LDA predicts that TaWMoP3 (P3m1) (+3% uniaxial strain along [0001]) has an elastic strain energy of 14.29 meV per atom and a uniaxial normal stress (compression negative) of 10.62 GPa.